According to RPBE on rescaled rev-vdW-DF2 geometries, Si-terminated Mo₃Si(110) with subsurface interstitial O (O coverage 4.4 atoms/nm² (3 per cell), most weakly bound atom at its most stable subsurface site within 2.15 Å of the surface, the rest staying adsorbed) (remark: the same calculation in rev-vdW-DF2 missed its lab check on pure metals; a host atom moved far off its site) has an E − E(O on surface) of 1.89 eV.
At the BEEF-vdW on rescaled rev-vdW-DF2 geometries level, subsurface interstitial O under the Al-terminated Al3Ta(110) surface (the most weakly bound atom of an adsorbed layer of 4.3 O atoms/nm² (3 per cell), with the others left on the surface, most stable site 2.15 to 5 Å deep) (remark: the same calculation in rev-vdW-DF2 missed its lab check on pure metals) shows an E − E(O on surface) of 2.75 eV.
At the BEEF-vdW on rescaled rev-vdW-DF2 geometries level, interstitial O in the subsurface of Al-terminated θ-CuAl₂(001) (weakest-bound of 4 O_ads per cell (5.5 nm⁻²) taken to its lowest-energy site with depth between 2.15 and 4.3 Å, the rest remaining O_ads) (remark: the same calculation in rev-vdW-DF2 missed its lab check on pure metals) shows an E − E(O on surface) of 1.15 eV.
According to BEEF-vdW on rescaled rev-vdW-DF2 geometries, Al-terminated Al₃Ti(110) with subsurface interstitial O (weakest-bound of 4 O_ads per cell (5.7 nm⁻²) taken to its lowest-energy site with depth between 2.15 and 4.3 Å, the rest remaining O_ads) (remark: the same calculation in rev-vdW-DF2 missed its lab check on pure metals; reference state: metastable, as a structure with another adatom moved lies lower) has an E − E(O on surface) of 1.64 eV.
At the RPBE on rescaled rev-vdW-DF2 geometries level, subsurface interstitial O under the Si-terminated NiSi2(111) surface (the most weakly bound atom of an adsorbed layer of 5.9 O atoms/nm² (3 per cell), with the others left on the surface, most stable site up to 2.58 Å deep) (remark: the same calculation in rev-vdW-DF2 missed its lab check on pure metals; the layer reconstructs the surface, and other reconstructions may be lower; a whole plane shifted sideways, so it may depend on the slab's size; reference state: metastable, as a structure with a displaced host atom lies lower) shows an E − E(O on surface) of 1.01 eV.
At the r2SCAN+rVV10 on rescaled rev-vdW-DF2 geometries level, subsurface interstitial O under the Ni-terminated δ-Ni2Si(100) surface (axes b < a < c, the most weakly bound atom of an adsorbed layer of 9.6 O atoms/nm² (5 per cell), with the others left on the surface, most stable site up to 2.15 Å deep) (remark: the same calculation in rev-vdW-DF2 missed its lab check on pure metals; a host atom moved far off its site; metastable, as a structure with a displaced host atom lies lower; reference state: metastable, as a structure with another adatom moved lies lower) shows an E − E(O on surface) of 0.52 eV.